Formula, Space group, System, Method, Result
LaMoN2, P4/mmm, -, HSE06, density of electronic states g(E) within roughly 0.4 eV on either side of the Fermi level 0.263 states/eV per atom; VRH shear modulus G 126.6 GPa; isotropic Young's modulus in the Voigt–Reuss–Hill (VRH) scheme 313.4 GPa; isotropic Poisson ratio (VRH) 0.238; longitudinal sound speed in the polycrystalline material 6.908 km s⁻¹; transverse sound velocity vt of the polycrystalline aggregate 4.052 km s⁻¹
YWO4, C2/c, -, SG4, density of electronic states g(E) within roughly 0.4 eV on either side of the Fermi level 0.470 states/eV per atom
Ag4Al5Ca2, Fmmm, "v_Ca^{0} defect, 33-atom host supercell", r2SCAN, density of electronic states g(E) within roughly 0.4 eV on either side of the Fermi level 0.329 states/eV per atom
N2YZr, R-3m, "Hf_Zr defect, 1-in-7 replacement", r2SCAN+SOC, density of electronic states g(E) within roughly 0.4 eV on either side of the Fermi level 0.215 states/eV per atom
AlC3Ti2W2, P-6m2, "Cd_Al defect (next to 6 Al and 6 W), 12.5% Cd-doped", PBEsol, density of electronic states g(E) within roughly 0.4 eV on either side of the Fermi level 0.470 states/eV per atom
CoCuGa8Rh6, I4/mmm, -, PBEsol, density of electronic states g(E) within roughly 0.4 eV on either side of the Fermi level 0.438 states/eV per atom; spin polarization P close to the Fermi level -0.79 %; highest spin magnetic moment among all atomic sites 0.377 μB; mixing energy relative to Rh3CoGa4 and Rh3CuGa4 in the P4/mmm structure 10.76 meV atom⁻¹
La4CuZn, P4/mmm, -, HSE06, density of electronic states g(E) within roughly 0.4 eV on either side of the Fermi level 0.916 states/eV per atom
N4NbZr3, R-3m, "Ta_Nb defect, 1-in-4 replacement", PBEsol, density of electronic states g(E) within roughly 0.4 eV on either side of the Fermi level 0.362 states/eV per atom